Simulation summary

Q: What does r²SCAN give for SnGe4SSe4 (R3m) (remark: doubtful: it relaxed to a cell whose proportions differ from the given one's by over 8%)?
A: The lowest optical phonon frequency at Γ (imaginary shown as negative) is 34.81 cm^-1.

Q: What does HSE06 give for hcp Cd (No. 194) (under uniaxial strain of -1.5% in the [112̄0] direction)?
A: The lowest optical phonon frequency at Γ (imaginary shown as negative) is 39.91 cm^-1.

Task: estimate the MACE-MPA-0 (machine-learned potential) result for tetragonal LaNiP (No. 109) (lattice fixed to that of LaNiAs).
Answer: lowest optical phonon frequency at Γ (imaginary shown as negative) 71.03 cm^-1

Q: What does LDA give for Mg4PdAg (P4/mmm)?
A: The lowest optical phonon frequency at Γ (imaginary shown as negative) is 62.49 cm^-1.